Compound & Case & Method & Remark & Final-state Bader charge of Ti, including the core-hole charge [e] \\
\hline
chlorinated rutile TiO2(110), with 2.6 terminal Cl and 2.6 bridging Cl per nm² & surface Ti atom (bonded to 5 O, and to O of the adsorbate; 2.6 Å below the adsorbate-free surface's top heavy atom) beside intact adsorbed MeOH, coverage 0.87 per nm² & r²SCAN on r²SCAN+rVV10 geometries & less sure, as electrons probably drifted into a level that the hole pulls down & 2.12 \\